1. Ge2MgSSe2 (P-3m1): PET-MAD-S 1.6 (machine-learned potential) lowest optical phonon at the zone centre (negative if imaginary) -67.95 cm⁻¹
2. GaInAl2N4 (C2/m), +0.75% uniaxial strain along [001]: hybrid DFT (HSE06) theoretical smallest direct gap 3.564 eV, energy relative to the unstrained cell 0.552 meV/atom, uniaxial stress, positive in tension 2.506 GPa